Calculated properties

tetragonal GaNiZr₄ (P4/mcc), at a pressure of 3 GPa / DFT (PBEsol) / density of states within about 0.4 eV of the Fermi level: 1.193 states/eV per atom
orthorhombic Ga₂Zn₃Ni₃ (Pmmm) / r²SCAN+rVV10 / formation energy: -0.23 eV/atom